Relaxed structures from a DFT study of these cases:
- MoCl5 adsorbed on a full inhibitor layer of butanal (bound by butanal → C4H7O* + ½ H2; 4.0 per nm²) on bare W(110)
- the reaction MoCl5 → MoCl4* + Cl* at a full inhibitor layer of butanal (bound by butanal → C4H7O* + ½ H2; 4.0 per nm²) on bare W(110)
- MoCl5 adsorbed on a full inhibitor layer of butanal (bound by butanal → C4H7O* + ½ H2; 4.0 per nm²), less one molecule per cell, on bare W(110)
- the reaction MoCl5 → MoCl4* + Cl* at a full inhibitor layer of butanal (bound by butanal → C4H7O* + ½ H2; 4.0 per nm²), less one molecule per cell, on bare W(110)

They can include metastable forms and reference structures, such as a clean host or a free molecule. Learned potentials proposed many of the starting structures, and made any amorphous part.

A slab (C24Cl5H42MoO6W84, net moment 1.7 μB), relaxed in r2SCAN+rVV10 with the first 42 atoms held:
162
Lattice="12.9382 0 0 -5.9863 11.47 0 0 0 27.5" pbc="T T F"
W 3.862 0.273 6
W 11.586 0.819 6
W 6.373 1.365 6
W 1.159 1.912 6
W 8.883 2.458 6
W 3.669 3.004 6
W -1.545 3.55 6
W 6.179 4.096 6
W 0.965 4.643 6
W 8.69 5.189 6
W 3.476 5.735 6
W -1.738 6.281 6
W 5.986 6.827 6
W 0.772 7.374 6
W 8.497 7.92 6
W 3.283 8.466 6
W -1.931 9.012 6
W 5.793 9.558 6
W 0.579 10.104 6
W -4.635 10.651 6
W 3.09 11.197 6
W 0 0 8.235
W 7.724 0.546 8.235
W 2.51 1.092 8.235
W 10.235 1.639 8.235
W 5.021 2.185 8.235
W -0.193 2.731 8.235
W 7.531 3.277 8.235
W 2.317 3.823 8.235
W 10.042 4.37 8.235
W 4.828 4.916 8.235
W -0.386 5.462 8.235
W 7.338 6.008 8.235
W 2.124 6.554 8.235
W -3.09 7.101 8.235
W 4.635 7.647 8.235
W -0.579 8.193 8.235
W 7.145 8.739 8.235
W 1.931 9.285 8.235
W -3.283 9.832 8.235
W 4.441 10.378 8.235
W -0.772 10.924 8.235
W 6.371 1.358 10.408
W -1.547 3.558 10.448
W 8.689 5.182 10.409
W 0.772 7.38 10.448
W -1.935 9.006 10.405
W 3.087 11.204 10.448
W 3.863 0.264 10.49
W 11.584 0.824 10.47
W 1.167 1.895 10.486
W 8.875 2.466 10.473
W 3.654 3.001 10.509
W 6.18 4.088 10.488
W 0.962 4.649 10.47
W 3.485 5.721 10.488
W -1.746 6.287 10.473
W 5.972 6.825 10.511
W 8.496 7.909 10.489
W 3.28 8.471 10.472
W 5.802 9.543 10.488
W 0.571 10.112 10.474
W -4.65 10.647 10.511
W 10.236 1.633 12.553
W 5 2.147 12.632
W 7.534 3.263 12.567
W 2.265 3.821 12.646
W -0.385 5.45 12.558
W 7.315 5.973 12.636
W -3.09 7.082 12.569
W 1.927 9.285 12.559
W -3.303 9.795 12.634
W -0.77 10.909 12.573
W 4.592 7.646 12.656
W -0.609 8.184 12.747
W 6.903 11.464 12.655
W 7.698 0.544 12.763
W 2.495 1.068 12.838
W -0.205 2.767 12.753
W 10.02 4.363 12.764
W 4.818 4.892 12.828
W 2.118 6.598 12.766
W 7.133 8.715 12.837
W 4.427 10.414 12.758
O 1.175 0.402 14.378
C 9.443 0.426 14.447
O 3.489 4.242 14.357
O 5.826 8.048 14.385
C 1.127 8.079 14.432
C -1.171 4.233 14.465
C 4.023 1.868 14.625
C 4.441 3.266 14.619
C 6.352 5.672 14.648
C 6.778 7.069 14.64
C -4.261 9.502 14.642
C -3.851 10.903 14.635
O 8.085 0.599 14.677
H 9.995 1.393 14.661
O 10.404 4.38 14.689
H -0.63 5.199 14.697
O -0.239 8.201 14.65
H 1.63 9.069 14.667
H 2.922 1.877 14.828
C -0.46 3.037 14.941
H 5.265 5.667 14.894
H 7.581 9.5 14.862
C 4.161 10.705 14.942
C 1.873 6.924 14.953
H -1.18 2.31 15.323
H 7.165 3.742 15.252
H 1.164 6.186 15.335
H -3.457 7.592 15.323
H 3.436 9.989 15.337
H 5.123 3.56 15.411
H 7.474 7.364 15.418
H -3.16 11.202 15.416
H -1.181 11.434 15.364
H 8.234 5.094 15.493
H 3.917 7.428 15.549
H 11.989 0.174 15.572
C 4.8 1.03 15.64
H 5.854 1.32 15.6
H 1.311 4.051 15.63
C 7.187 4.794 15.586
C -3.458 8.651 15.631
H -2.407 8.953 15.584
H 1.283 2.327 15.95
C 0.663 3.228 15.946
C 2.951 7.206 16.008
C 5.27 10.926 15.957
H 5.805 9.98 16.091
H 3.38 5.133 16.523
H 2.665 8.109 16.56
C 6.761 4.887 17.05
C 3.098 6.068 17.011
C 4.272 1.211 17.06
C -3.963 8.791 17.066
Cl 0.785 10.087 17.127
H 3.232 0.884 17.155
H 10.206 0.899 17.197
H 5.732 4.554 17.2
H 7.922 8.511 17.159
C 4.718 11.401 17.3
H 4.305 2.265 17.352
C 0.132 3.476 17.355
H -0.493 4.369 17.394
H 6.823 5.919 17.404
H -3.87 9.825 17.406
H 2.155 5.895 17.536
Cl -0.622 7.144 17.547
H -0.471 2.631 17.695
H 7.411 4.278 17.679
H -3.38 8.167 17.745
H 3.981 10.698 17.692
H 4.873 0.638 17.765
H 3.85 6.312 17.762
H 11.502 0.04 18.038
H 0.949 3.613 18.067
Mo 0.287 8.636 18.996
Cl 2.494 8.628 19.48
Cl -1.07 10.222 19.841
Cl -0.155 7.2 20.77

A slab (C24Cl5H42MoO6W84, net moment 1.8 μB), relaxed in r2SCAN+rVV10 with the first 42 atoms held:
162
Lattice="12.9382 0 0 -5.9863 11.47 0 0 0 27.5" pbc="T T F"
W 3.862 0.273 6
W 11.586 0.819 6
W 6.373 1.365 6
W 1.159 1.912 6
W 8.883 2.458 6
W 3.669 3.004 6
W -1.545 3.55 6
W 6.179 4.096 6
W 0.965 4.643 6
W 8.69 5.189 6
W 3.476 5.735 6
W -1.738 6.281 6
W 5.986 6.827 6
W 0.772 7.374 6
W 8.497 7.92 6
W 3.283 8.466 6
W -1.931 9.012 6
W 5.793 9.558 6
W 0.579 10.104 6
W -4.635 10.651 6
W 3.09 11.197 6
W 0 0 8.235
W 7.724 0.546 8.235
W 2.51 1.092 8.235
W 10.235 1.639 8.235
W 5.021 2.185 8.235
W -0.193 2.731 8.235
W 7.531 3.277 8.235
W 2.317 3.823 8.235
W 10.042 4.37 8.235
W 4.828 4.916 8.235
W -0.386 5.462 8.235
W 7.338 6.008 8.235
W 2.124 6.554 8.235
W -3.09 7.101 8.235
W 4.635 7.647 8.235
W -0.579 8.193 8.235
W 7.145 8.739 8.235
W 1.931 9.285 8.235
W -3.283 9.832 8.235
W 4.441 10.378 8.235
W -0.772 10.924 8.235
W 6.373 1.358 10.408
W 8.693 5.178 10.405
W -1.936 9.021 10.397
W 3.864 0.266 10.485
W 11.586 0.829 10.475
W 1.167 1.901 10.486
W 8.884 2.462 10.477
W 3.656 3.003 10.5
W -1.541 3.563 10.458
W 6.185 4.085 10.479
W 0.955 4.657 10.497
W 3.501 5.716 10.471
W -1.746 6.267 10.484
W 5.974 6.823 10.499
W 0.758 7.387 10.456
W 8.496 7.911 10.487
W 3.268 8.483 10.485
W 5.802 9.542 10.482
W 0.587 10.125 10.479
W -4.649 10.652 10.511
W 3.086 11.2 10.457
W 10.236 1.621 12.563
W 4.997 2.148 12.627
W 7.54 3.259 12.557
W 2.285 3.804 12.642
W 7.316 5.964 12.628
W -3.129 7.067 12.559
W 4.611 7.637 12.648
W -0.657 8.244 12.6
W 1.877 9.234 12.638
W -3.289 9.795 12.638
W -0.774 10.906 12.589
W 6.889 11.45 12.646
W -0.397 5.474 12.651
W 2.215 6.6 12.711
W 4.412 10.405 12.748
W 7.692 0.547 12.763
W 2.494 1.076 12.826
W -0.194 2.808 12.769
W 10.035 4.365 12.782
W 4.834 4.867 12.826
W 7.128 8.727 12.819
O -0.206 7.084 14.201
O 1.166 0.39 14.353
O 3.505 4.238 14.368
C 1.118 7.623 14.409
O 5.84 8.03 14.373
C 9.408 0.379 14.456
C 4.03 1.863 14.622
C 4.454 3.26 14.619
C -1.212 4.109 14.577
C 6.37 5.653 14.648
C 6.792 7.051 14.629
C -4.262 9.496 14.635
C -3.855 10.898 14.624
O 8.045 0.568 14.674
H 9.97 1.315 14.726
O 10.339 4.215 14.708
H 2.927 1.879 14.82
H 5.285 5.642 14.896
C 2.058 6.624 14.917
H 7.581 9.49 14.854
C 4.06 10.605 14.923
C -0.52 2.872 14.964
H -0.719 5.022 14.952
H 1.077 8.568 14.986
H 7.193 3.727 15.249
H 1.54 5.705 15.188
H 11.702 2.117 15.29
H -3.439 7.585 15.298
H 3.281 9.929 15.292
H 5.146 3.545 15.404
H 7.495 7.351 15.398
H -3.172 11.207 15.407
H -1.199 11.425 15.36
H 8.256 5.084 15.486
C 4.796 1.019 15.636
H 5.853 1.296 15.595
C 7.211 4.78 15.583
H 4.049 7.218 15.595
C -3.461 8.64 15.62
H -2.413 8.959 15.592
H 5.937 11.431 15.604
H 1.252 3.837 15.725
H 1.211 2.102 15.952
C 0.595 3.003 15.99
C 3.052 7.036 15.998
C 5.16 10.746 15.964
H 5.642 9.772 16.09
H 2.729 7.992 16.429
H 3.437 5.024 16.717
Cl 0.492 9.864 16.874
C 6.791 4.872 17.048
C -3.987 8.752 17.05
C 4.273 1.203 17.058
C 3.125 5.995 17.111
H 7.893 8.481 17.117
H 10.151 0.754 17.213
H 3.226 0.896 17.152
H 5.764 4.536 17.204
Cl -0.737 6.86 17.26
C 4.608 11.229 17.305
H 4.328 2.253 17.357
C 0.056 3.182 17.407
H 6.852 5.904 17.402
H -3.888 9.777 17.415
H -0.565 4.075 17.49
H 2.148 5.86 17.583
H -0.551 2.322 17.7
H 7.446 4.265 17.675
H -3.425 8.106 17.724
H 3.828 10.558 17.67
H 4.86 0.61 17.759
H 3.827 6.299 17.888
H 0.872 3.278 18.127
H 5.396 11.28 18.06
Mo 0.042 8.382 18.771
Cl 2.226 8.575 19.32
Cl -1.416 9.898 19.577
Cl -0.353 6.895 20.51

A slab (C24Cl5H42MoO6W84, net moment 0.7 μB), relaxed in r2SCAN+rVV10 with the first 42 atoms held:
162
Lattice="12.9382 0 0 -5.9863 11.47 0 0 0 27.5" pbc="T T F"
W 3.862 0.273 6
W 11.586 0.819 6
W 6.373 1.365 6
W 1.159 1.912 6
W 8.883 2.458 6
W 3.669 3.004 6
W -1.545 3.55 6
W 6.179 4.096 6
W 0.965 4.643 6
W 8.69 5.189 6
W 3.476 5.735 6
W -1.738 6.281 6
W 5.986 6.827 6
W 0.772 7.374 6
W 8.497 7.92 6
W 3.283 8.466 6
W -1.931 9.012 6
W 5.793 9.558 6
W 0.579 10.104 6
W -4.635 10.651 6
W 3.09 11.197 6
W 0 0 8.235
W 7.724 0.546 8.235
W 2.51 1.092 8.235
W 10.235 1.639 8.235
W 5.021 2.185 8.235
W -0.193 2.731 8.235
W 7.531 3.277 8.235
W 2.317 3.823 8.235
W 10.042 4.37 8.235
W 4.828 4.916 8.235
W -0.386 5.462 8.235
W 7.338 6.008 8.235
W 2.124 6.554 8.235
W -3.09 7.101 8.235
W 4.635 7.647 8.235
W -0.579 8.193 8.235
W 7.145 8.739 8.235
W 1.931 9.285 8.235
W -3.283 9.832 8.235
W 4.441 10.378 8.235
W -0.772 10.924 8.235
W 0.979 4.63 10.438
W 8.696 5.186 10.397
W -1.746 6.288 10.441
W -1.928 9.008 10.401
W 3.847 0.281 10.481
W 11.587 0.835 10.51
W 6.377 1.349 10.466
W 1.148 1.871 10.51
W 8.891 2.472 10.467
W 3.667 2.997 10.5
W -1.552 3.542 10.467
W 6.171 4.081 10.488
W 3.492 5.726 10.479
W 5.976 6.829 10.485
W 0.782 7.387 10.453
W 8.495 7.915 10.465
W 3.27 8.455 10.485
W 5.823 9.565 10.499
W 0.563 10.084 10.476
W -4.655 10.657 10.526
W 3.072 11.21 10.471
W 7.601 3.362 12.527
W -0.348 5.445 12.468
W -3.106 7.096 12.519
W 2.267 3.789 12.59
W 4.639 7.599 12.629
W -3.293 9.792 12.629
W 4.375 10.426 12.554
W -0.819 10.795 12.565
W 7.67 0.544 12.688
W 10.16 1.668 12.747
W 7.299 5.97 12.654
W 1.816 9.194 12.72
W 2.502 1.099 12.808
W 4.969 2.14 12.775
W -0.206 2.763 12.791
W 10.04 4.421 12.774
W 4.816 4.933 12.798
W 2.102 6.564 12.761
W -0.63 8.097 12.766
W 7.177 8.699 12.781
W 12.858 0.036 12.898
O 3.405 4.378 14.291
O 1.42 0.401 14.433
Cl 6.896 2.097 14.423
C -1.045 4.431 14.388
O 5.938 8.14 14.364
H -0.437 5.377 14.488
Cl 0.629 10.671 14.518
C 4.337 3.402 14.608
C 6.87 7.144 14.598
C 1.007 7.763 14.647
Cl 3.595 9.215 14.561
C -3.663 10.825 14.634
O -2.369 4.776 14.651
C 6.383 5.77 14.713
O -0.388 7.79 14.689
C -4.163 9.459 14.704
C 3.858 2.019 14.767
H 2.756 2.091 14.823
Mo 10.168 0.083 14.904
C -0.325 3.265 14.944
H 5.284 5.829 14.876
C 1.738 6.523 14.948
H 7.721 9.457 15.003
O 6.093 10.98 14.954
Cl 9.748 2.324 15.239
H 1.023 5.756 15.216
H 1.39 8.605 15.211
H 7.601 7.429 15.345
H -3.329 7.514 15.254
H -2.886 11.088 15.337
H -1.029 2.554 15.357
H 5.024 3.741 15.38
H -2.249 8.855 15.46
H 1.594 4.06 15.605
C -3.294 8.565 15.586
H 3.736 6.981 15.739
H 7.015 3.983 15.81
H 8.148 5.287 15.827
H 4.674 0.287 15.85
C 7.077 5.065 15.879
C 4.397 1.328 16.031
C 0.767 3.457 15.976
C 2.784 6.561 16.071
H 1.2 2.473 16.173
C 6.44 11.416 16.214
H -0.031 0.915 16.273
H 5.333 1.808 16.324
H 3.002 5.52 16.327
Cl 2.689 11.278 16.788
H 2.498 0.9 17.026
H -0.222 5.021 17.115
C -3.669 8.654 17.064
H 5.727 9.675 17.116
C 3.442 1.419 17.219
C 6.496 5.511 17.22
H 8.235 8.343 17.24
H 2.235 8.37 17.175
C 0.223 4.036 17.281
H 5.446 5.216 17.308
H 6.535 6.598 17.332
C 2.319 7.291 17.33
C 6.19 10.647 17.28
H 3.205 2.461 17.449
H -3.575 9.683 17.422
H -0.56 3.394 17.694
H 1.343 6.923 17.659
H -3.017 8.021 17.668
H 1.01 4.144 18.033
H 3.896 0.972 18.105
H 7.043 5.065 18.053
H 3.029 7.136 18.147
H 0.004 0.578 18.68
C 6.479 11.062 18.68
H 7.204 10.361 19.112
H 10.483 0.332 19.167
H 4.733 10.104 19.549
C 5.22 11.081 19.549
H 5.467 11.339 20.579

A slab (C24H42O6W84), relaxed in r2SCAN+rVV10 with the first 42 atoms held:
156
Lattice="12.9382 0 0 -5.9863 11.47 0 0 0 25" pbc="T T F"
W 3.862 0.273 6
W 11.586 0.819 6
W 6.373 1.365 6
W 1.159 1.912 6
W 8.883 2.458 6
W 3.669 3.004 6
W -1.545 3.55 6
W 6.179 4.096 6
W 0.965 4.643 6
W 8.69 5.189 6
W 3.476 5.735 6
W -1.738 6.281 6
W 5.986 6.827 6
W 0.772 7.374 6
W 8.497 7.92 6
W 3.283 8.466 6
W -1.931 9.012 6
W 5.793 9.558 6
W 0.579 10.104 6
W -4.635 10.651 6
W 3.09 11.197 6
W 0 0 8.235
W 7.724 0.546 8.235
W 2.51 1.092 8.235
W 10.235 1.639 8.235
W 5.021 2.185 8.235
W -0.193 2.731 8.235
W 7.531 3.277 8.235
W 2.317 3.823 8.235
W 10.042 4.37 8.235
W 4.828 4.916 8.235
W -0.386 5.462 8.235
W 7.338 6.008 8.235
W 2.124 6.554 8.235
W -3.09 7.101 8.235
W 4.635 7.647 8.235
W -0.579 8.193 8.235
W 7.145 8.739 8.235
W 1.931 9.285 8.235
W -3.283 9.832 8.235
W 4.441 10.378 8.235
W -0.772 10.924 8.235
W 6.373 1.371 10.403
W 8.691 5.177 10.404
W -1.93 9.014 10.396
W 3.862 0.268 10.479
W 11.578 0.839 10.492
W 1.167 1.905 10.484
W 8.897 2.474 10.481
W 3.656 3.008 10.503
W -1.541 3.56 10.472
W 6.182 4.086 10.477
W 0.96 4.662 10.507
W 3.496 5.724 10.478
W -1.741 6.263 10.484
W 5.973 6.824 10.495
W 0.769 7.391 10.469
W 8.498 7.907 10.477
W 3.27 8.488 10.507
W 5.815 9.54 10.471
W 0.586 10.108 10.477
W -4.648 10.65 10.499
W 3.079 11.204 10.467
W -3.125 7.06 12.54
W 7.657 0.577 12.624
W 10.183 1.58 12.632
W 5.005 2.145 12.636
W 7.533 3.247 12.568
W 2.272 3.791 12.649
W 7.312 5.961 12.626
W 4.624 7.623 12.649
W -0.634 8.247 12.606
W -3.294 9.789 12.629
W -0.807 10.894 12.565
W 6.927 11.444 12.637
W -0.411 5.485 12.659
W 2.208 6.641 12.745
W 1.876 9.276 12.709
W 4.522 10.413 12.727
W 2.488 1.087 12.809
W -0.208 2.803 12.767
W 10.017 4.372 12.786
W 4.822 4.878 12.829
W 7.144 8.699 12.822
O -0.272 7.109 14.278
O 2.053 10.907 14.293
O 1.202 0.379 14.365
O 3.505 4.211 14.382
O 5.848 8.033 14.395
C -1.256 4.108 14.548
C 1.066 7.57 14.503
C 3.389 11.416 14.453
C 4.057 1.841 14.643
C 4.473 3.245 14.62
C 6.386 5.654 14.643
C 6.805 7.056 14.624
C -4.231 9.475 14.639
C -3.82 10.878 14.612
O 10.293 4.235 14.715
H 2.967 1.835 14.873
C -0.627 2.826 14.933
H 5.293 5.655 14.862
C 1.969 6.506 14.942
H 7.62 9.459 14.875
C 4.328 10.39 14.921
H 9.381 0.903 15.002
H -0.743 4.994 14.953
H 1.088 8.511 15.07
H 1.417 5.61 15.226
H 11.522 2.137 15.255
H 7.179 3.743 15.318
H -3.415 7.562 15.291
H 3.786 9.508 15.26
H -1.122 11.402 15.317
H 5.167 3.544 15.398
H 7.512 7.346 15.394
H -3.122 11.185 15.384
H -2.361 8.924 15.517
H 11.965 0.162 15.557
C 4.864 0.99 15.625
H 5.913 1.296 15.556
C 7.185 4.8 15.627
H 8.235 5.097 15.563
C -3.409 8.618 15.604
H 1.243 3.599 15.678
H 3.609 7.703 15.679
C 5.378 10.8 15.931
C 0.455 2.909 16.001
C 3.011 6.841 15.985
H 0.931 1.929 16.092
H 3.707 6 16.051
H 6.068 9.96 16.056
C 4.378 1.123 17.068
C 6.7 4.935 17.07
C -3.868 8.742 17.056
H 10.111 0.558 17.224
H 3.337 0.806 17.172
H 5.663 4.606 17.184
H 8.029 8.43 17.177
H -0.555 4.337 17.299
H 1.72 7.944 17.35
C 4.779 11.155 17.291
H 4.432 2.165 17.395
C -0.097 3.345 17.358
H 6.744 5.978 17.394
C 2.397 7.086 17.363
H -3.8 9.779 17.394
H 4.986 0.523 17.748
H -0.865 2.65 17.705
H 7.319 4.344 17.749
H 1.822 6.216 17.689
H -3.253 8.129 17.717
H 4.183 10.328 17.683
H 5.561 11.384 18.018
H 0.691 3.384 18.114
H 3.17 7.281 18.111

A slab (C24Cl5H42MoO6W84, net moment 2.6 μB), relaxed in r2SCAN+rVV10 with the first 42 atoms held:
162
Lattice="12.9382 0 0 -5.9863 11.47 0 0 0 27.5" pbc="T T F"
W 3.862 0.273 6
W 11.586 0.819 6
W 6.373 1.365 6
W 1.159 1.912 6
W 8.883 2.458 6
W 3.669 3.004 6
W -1.545 3.55 6
W 6.179 4.096 6
W 0.965 4.643 6
W 8.69 5.189 6
W 3.476 5.735 6
W -1.738 6.281 6
W 5.986 6.827 6
W 0.772 7.374 6
W 8.497 7.92 6
W 3.283 8.466 6
W -1.931 9.012 6
W 5.793 9.558 6
W 0.579 10.104 6
W -4.635 10.651 6
W 3.09 11.197 6
W 0 0 8.235
W 7.724 0.546 8.235
W 2.51 1.092 8.235
W 10.235 1.639 8.235
W 5.021 2.185 8.235
W -0.193 2.731 8.235
W 7.531 3.277 8.235
W 2.317 3.823 8.235
W 10.042 4.37 8.235
W 4.828 4.916 8.235
W -0.386 5.462 8.235
W 7.338 6.008 8.235
W 2.124 6.554 8.235
W -3.09 7.101 8.235
W 4.635 7.647 8.235
W -0.579 8.193 8.235
W 7.145 8.739 8.235
W 1.931 9.285 8.235
W -3.283 9.832 8.235
W 4.441 10.378 8.235
W -0.772 10.924 8.235
W -1.554 3.555 10.445
W 8.678 5.178 10.413
W 0.777 7.385 10.442
W -1.916 9.025 10.416
W 3.87 0.286 10.523
W 11.583 0.828 10.466
W 6.357 1.347 10.477
W 1.158 1.888 10.471
W 8.882 2.471 10.466
W 3.658 2.998 10.512
W 6.174 4.071 10.508
W 0.957 4.643 10.453
W 3.488 5.722 10.471
W -1.75 6.288 10.463
W 5.98 6.825 10.499
W 8.5 7.903 10.479
W 3.283 8.473 10.464
W 5.814 9.542 10.476
W 0.566 10.094 10.476
W -4.645 10.652 10.503
W 3.078 11.2 10.45
W -0.399 5.448 12.531
W -3.099 7.08 12.547
W 7.741 0.464 12.636
W 10.253 1.633 12.572
W 7.583 3.288 12.596
W 2.218 3.826 12.577
W 4.607 7.662 12.627
W 1.933 9.254 12.587
W -3.275 9.802 12.591
W 12.927 0.013 12.67
W 7.29 5.955 12.68
W 2.126 6.61 12.722
W -0.592 8.15 12.74
W 4.495 10.414 12.685
W -0.74 10.843 12.732
W 2.458 1.104 12.837
W 4.906 2.154 12.825
W -0.237 2.764 12.756
W 9.998 4.373 12.765
W 4.806 4.937 12.803
W 7.153 8.697 12.811
O 3.301 4.542 14.255
C 9.726 0.212 14.417
O 1.242 0.324 14.395
C -1.229 4.301 14.425
O 5.781 8.16 14.352
C 1.096 7.955 14.494
O 8.347 0.036 14.611
H 2.487 2.337 14.632
Cl 6.726 2.252 14.623
C 4.188 3.516 14.563
C 6.742 7.192 14.604
C -4.189 9.421 14.595
C -3.778 10.814 14.602
H 10.026 1.265 14.688
O 10.358 4.524 14.673
H -0.638 5.234 14.66
C 6.325 5.794 14.711
O -0.279 7.949 14.659
C 3.594 2.177 14.758
H 5.22 5.819 14.843
H 1.547 8.93 14.814
H 7.657 9.407 14.806
C -0.613 3.061 14.921
C 1.875 6.791 14.909
C 4.631 10.667 14.927
H 1.213 5.967 15.186
H -3.472 7.464 15.211
H 4.089 9.76 15.205
Cl -0.478 10.78 15.195
H 11.52 2.423 15.29
H -3.019 11.102 15.314
H 4.864 3.806 15.365
H 7.423 7.503 15.388
H -2.332 8.769 15.438
C -3.39 8.518 15.532
H 1.236 3.868 15.682
H 6.631 10.406 15.651
H 12.024 0.56 15.808
H 3.772 6.292 15.793
H 7.001 4.085 15.922
C 7.008 5.167 15.935
H 8.07 5.436 15.902
H 3.354 7.989 15.909
C 5.745 10.983 15.902
C 0.432 3.197 16.004
C 2.943 6.978 15.969
C 3.861 1.732 16.2
H 0.887 2.215 16.152
H 4.935 1.666 16.331
Mo 7.416 0.484 16.44
H 3.498 0.734 16.429
Cl 9.178 1.955 16.958
H 3.338 3.733 16.953
C -3.805 8.657 16.996
H 8.072 8.444 17.149
H -0.63 4.685 17.177
C 6.367 5.639 17.24
C 3.336 2.69 17.278
C -0.181 3.697 17.311
H 5.345 5.261 17.333
H 6.318 6.729 17.306
H -3.623 9.676 17.347
C 2.39 6.708 17.366
Cl 2.068 9.983 17.421
C 5.412 10.651 17.356
H 2.102 5.658 17.464
H 5.143 9.597 17.458
H 2.323 2.445 17.587
H 1.508 7.317 17.567
H -3.228 7.98 17.628
H -0.971 3.022 17.65
H 4.586 11.245 17.737
H 6.29 10.84 17.979
H 0.566 3.777 18.103
H 6.933 5.267 18.096
H 3.134 6.928 18.134
H 3.978 2.613 18.155
Cl 6.269 1.219 18.337

A slab (C24Cl5H42MoO6W84, net moment 3 μB), relaxed in r2SCAN+rVV10 with the first 42 atoms held:
162
Lattice="12.9382 0 0 -5.9863 11.47 0 0 0 27.5" pbc="T T F"
W 3.862 0.273 6
W 11.586 0.819 6
W 6.373 1.365 6
W 1.159 1.912 6
W 8.883 2.458 6
W 3.669 3.004 6
W -1.545 3.55 6
W 6.179 4.096 6
W 0.965 4.643 6
W 8.69 5.189 6
W 3.476 5.735 6
W -1.738 6.281 6
W 5.986 6.827 6
W 0.772 7.374 6
W 8.497 7.92 6
W 3.283 8.466 6
W -1.931 9.012 6
W 5.793 9.558 6
W 0.579 10.104 6
W -4.635 10.651 6
W 3.09 11.197 6
W 0 0 8.235
W 7.724 0.546 8.235
W 2.51 1.092 8.235
W 10.235 1.639 8.235
W 5.021 2.185 8.235
W -0.193 2.731 8.235
W 7.531 3.277 8.235
W 2.317 3.823 8.235
W 10.042 4.37 8.235
W 4.828 4.916 8.235
W -0.386 5.462 8.235
W 7.338 6.008 8.235
W 2.124 6.554 8.235
W -3.09 7.101 8.235
W 4.635 7.647 8.235
W -0.579 8.193 8.235
W 7.145 8.739 8.235
W 1.931 9.285 8.235
W -3.283 9.832 8.235
W 4.441 10.378 8.235
W -0.772 10.924 8.235
W 6.368 1.364 10.447
W 8.681 5.187 10.405
W -1.911 9.007 10.426
W 3.863 0.288 10.494
W 11.579 0.831 10.48
W 1.169 1.896 10.466
W 8.893 2.471 10.485
W 3.66 3.003 10.514
W -1.549 3.549 10.451
W 6.165 4.082 10.495
W 0.946 4.646 10.467
W 3.478 5.739 10.492
W -1.742 6.28 10.488
W 5.973 6.824 10.501
W 0.79 7.383 10.493
W 8.502 7.902 10.474
W 3.29 8.495 10.465
W 5.824 9.537 10.465
W 0.583 10.105 10.471
W -4.639 10.646 10.494
W 3.085 11.211 10.454
W 7.681 0.543 12.64
W 10.243 1.601 12.625
W 7.56 3.306 12.561
W 2.228 3.801 12.582
W -0.44 5.42 12.616
W 2.117 6.675 12.644
W -3.099 7.084 12.573
W 4.559 7.651 12.625
W 1.981 9.34 12.614
W -3.318 9.776 12.604
W -0.761 10.876 12.576
W 6.954 11.449 12.622
W -0.218 2.78 12.713
W 7.288 5.959 12.664
W -0.591 8.201 12.725
W 4.542 10.454 12.71
W 2.491 1.08 12.826
W 4.939 2.162 12.817
W 9.995 4.414 12.768
W 4.8 4.914 12.828
W 7.14 8.698 12.81
O 0.437 6.699 14.087
O 3.293 4.466 14.306
O 5.773 8.13 14.337
O 1.208 0.357 14.362
O 2.146 10.802 14.404
Cl 6.929 2.027 14.539
C -1.398 4.077 14.51
C 3.471 11.354 14.523
C 4.225 3.476 14.625
C 6.718 7.15 14.589
C -4.274 9.446 14.619
C -3.828 10.837 14.604
C 3.759 2.08 14.748
O 10.174 4.348 14.695
C 6.265 5.761 14.675
H 2.642 2.137 14.76
C -0.966 2.682 14.779
H 5.155 5.832 14.805
H 7.554 9.49 14.757
Cl -0.596 9.644 14.82
C 4.497 10.429 14.935
H 9.434 0.849 15.044
H 11.042 2.111 14.964
H -0.788 4.827 15.023
H 4.103 9.432 15.117
H 4.88 3.788 15.435
H 7.391 7.444 15.382
H -3.657 7.514 15.416
H -3.117 11.119 15.371
C 0.257 6.593 15.471
H 6.525 10.638 15.642
C -3.625 8.577 15.698
H 6.859 3.986 15.807
H 2.062 5.63 15.795
H -0.682 7.024 15.8
H -2.57 8.83 15.753
H 4.435 0.362 15.921
H 0.779 3.242 15.882
C 6.909 5.068 15.877
H 7.981 5.295 15.867
C 4.231 1.426 16.05
H 0.373 1.549 16.033
C -0.061 2.545 16.001
C 5.511 10.869 15.968
H 11.465 0.484 16.053
H 5.184 1.871 16.348
C 1.154 6.016 16.254
Mo 1.078 10.703 16.373
Cl 2.304 8.837 16.883
H 2.291 1.133 16.998
H 7.633 8.604 17.103
C -4.231 8.8 17.082
C 3.243 1.632 17.194
H 5.213 5.244 17.227
C 6.273 5.516 17.192
H 3.033 2.697 17.331
C -0.812 2.839 17.297
H -1.218 3.853 17.3
H 6.33 6.599 17.323
H 5.31 9.164 17.298
Cl 8.276 0.937 17.432
H 11.284 2.154 17.429
H -4.082 9.837 17.396
C 5.305 10.256 17.35
C 1.013 5.876 17.732
H -3.75 8.161 17.824
H 4.357 10.56 17.79
H -1.146 6.08 17.91
H 1.059 4.808 17.982
H 6.766 5.044 18.043
H 6.112 10.57 18.017
H 3.653 1.236 18.123
Cl -0.5 10.483 18.092
H -0.158 2.732 18.166
H 1.905 6.319 18.191
H -0.245 7.587 18.157
C -0.232 6.509 18.332
H -0.261 6.346 19.409
